First-principles data

HfWS2Te2 [#156] by rVV10 => frequency of the lowest Γ-point optical mode (negative values denote imaginary frequencies) 15.94 cm-1
CuIn3As2S2 [P-4m2] by DFT-PBEsol => frequency of the lowest Γ-point optical mode (negative values denote imaginary frequencies) 40.68 cm-1
LaAlH6 [Fm-3m] by PET-MAD-S 1.6 (machine-learned potential) => frequency of the lowest Γ-point optical mode (negative values denote imaginary frequencies) -179.3 cm-1
YHBrI [#160] by DFT (LDA) => frequency of the lowest Γ-point optical mode (negative values denote imaginary frequencies) 93.38 cm-1
Mg3HgS4 [#65], +3.6% shear, axes [100] and [010] by HISS => frequency of the lowest Γ-point optical mode (negative values denote imaginary frequencies) 61.15 cm-1
VAl3 [Pm-3m], at 12 GPa by hybrid DFT (HSE06) => frequency of the lowest Γ-point optical mode (negative values denote imaginary frequencies) 280.3 cm-1
MgAlSiN3 [P21] by HSEsol => frequency of the lowest Γ-point optical mode (negative values denote imaginary frequencies) 245.5 cm-1
chalcopyrite ZnGeAs2 [I-42d], +3.6% biaxial strain in the (001) plane by DFT (r2SCAN) => frequency of the lowest Γ-point optical mode (negative values denote imaginary frequencies) 75.47 cm-1
Ti2Cr [#63], under 8 GPa pressure by hybrid DFT (HSE06) => frequency of the lowest Γ-point optical mode (negative values denote imaginary frequencies) 109.7 cm-1
Ba2ZnH6 [#164], under biaxial strain of +2.4% in the (0001) plane by r²SCAN+D4 => frequency of the lowest Γ-point optical mode (negative values denote imaginary frequencies) 97.82 cm-1, mean clamped-ion dielectric constant 5.211, zero-frequency electronic refractive index (directional average) 2.283
Mg2TaIn [#123] by hybrid DFT (HSE06) => frequency of the lowest Γ-point optical mode (negative values denote imaginary frequencies) 127.9 cm-1
Ta2Cu2In [#139] by DFT-PBEsol => frequency of the lowest Γ-point optical mode (negative values denote imaginary frequencies) 75.34 cm-1
YAuCu [#107] by PET-OMAD-S (machine-learned potential) => frequency of the lowest Γ-point optical mode (negative values denote imaginary frequencies) 98.02 cm-1
CdZnSeTe [#156], under biaxial strain of -1.5% in the (0001) plane by DFT-PBEsol => frequency of the lowest Γ-point optical mode (negative values denote imaginary frequencies) 22.61 cm-1
K2CoF2Br2 [#12] by DFT (r2SCAN) => frequency of the lowest Γ-point optical mode (negative values denote imaginary frequencies) 70.45 cm-1
In3AlP4 [R3m] by DFT (r2SCAN) => frequency of the lowest Γ-point optical mode (negative values denote imaginary frequencies) 47.30 cm-1, mean clamped-ion dielectric constant 8.929, zero-frequency electronic refractive index (directional average) 2.988
Zn7S3SeTe3 [#160] by DFT (r2SCAN) => frequency of the lowest Γ-point optical mode (negative values denote imaginary frequencies) 27.31 cm-1
SnSi6C [#6], under biaxial strain of -0.75% in the (100) plane by DFT (r2SCAN) (remark: doubtful) => frequency of the lowest Γ-point optical mode (negative values denote imaginary frequencies) 12.26 cm-1
HfIrPtAu [#47] by DFT (r2SCAN) => frequency of the lowest Γ-point optical mode (negative values denote imaginary frequencies) 101.8 cm-1
LiIn2SbTe2 [#119], under biaxial strain of +1.5% in the (110) plane, other dimensions fixed by hybrid DFT (HSE06) => frequency of the lowest Γ-point optical mode (negative values denote imaginary frequencies) 42.41 cm-1
Ba3PtO4 [#139], under biaxial strain of +1% in the (001) plane, other dimensions fixed by BEEF-vdW => frequency of the lowest Γ-point optical mode (negative values denote imaginary frequencies) 31.61 cm-1
Ga3NPSb [P3m1] by DFT-PBEsol => frequency of the lowest Γ-point optical mode (negative values denote imaginary frequencies) 44.61 cm-1
ScSeF [C2/m], +1.5% biaxial strain in the (001) plane by MACE-MPA-0+D3(BJ) (machine-learned potential) => frequency of the lowest Γ-point optical mode (negative values denote imaginary frequencies) 82.17 cm-1
NbMo2 [P4/mmm] by DFT-PBEsol => frequency of the lowest Γ-point optical mode (negative values denote imaginary frequencies) 96.06 cm-1, phonon resistivity ρph perpendicular to c at T = 300 K 4.416 μΩ·cm, phonon-induced electrical resistivity in the c direction at 300 K 5.142 μΩ·cm, dimensionless electron–phonon coupling λel-ph 0.271, electron mean free path at 300 K 16.90 nm